r²SCAN gives CsSc2Zr2N5 (P21/m) a bulk modulus B of 51 GPa.

the study of a defect (r2SCAN+rVV10, against HSE06's band edges) predicts that the H interstitial in HgBe4Te5 (I-4, tetragonal) has an energy of formation of the defect with the Fermi energy at the gap centre, in the growth limit that favours it of 1.72 eV.

r²SCAN gives Sc2Tc (I4/mmm, tetragonal) a crystallographic density D_x of 5.17 g/cm3, a decomposition energy (negative if stable) of 7 meV atom⁻¹, a cohesive energy (E_coh) of 4.97 eV/atom and a total DOS at the Fermi energy of 1.00 per eV per atom.

HSE06 predicts that BaHf2SnSe2S4 (Pmn21, orthorhombic) has a calculated E_g of 1.40 eV.

r2SCAN+rVV10 gives KNaInAlF6 (110) (F-43m, cubic) a VBM depth below vacuum (semi-local functional) of 5.26 eV and an EA (semi-local DFT) of 0.79 eV.

r²SCAN gives orthorhombic perovskite neodymium gallate (non-spin-polarized) a crystallographic density D_x of 7.50 g/cm3. Measurements on NdGaO3 (orthorhombic, Pnma) find a density of 7.57 g/cm³ (single crystal).

r²SCAN gives CsLaTa2O7 (100) (Pmc21, orthorhombic) (remark: may be polar) a specific surface energy of 1.36 J m⁻².

r²SCAN gives Ir2ZnTe (P4/nmm, tetragonal) a calculated E_g of 0.00 eV.

HSE06 predicts that CrW6Mo7Te28 (P-6) has a calculated E_g of 0.89 eV.

r2SCAN+rVV10 gives LiHoTe2 (Fd-3m, cubic) a shear modulus of elasticity of 24 GPa and an E of 59 GPa.

r²SCAN gives Zr6GeN2Te (Pmmn, orthorhombic) a net spin moment of 0.00 μ_B/atom.

r²SCAN predicts that SrZr4N6 (P2/m, monoclinic) has a formation energy of -1.74 eV/atom.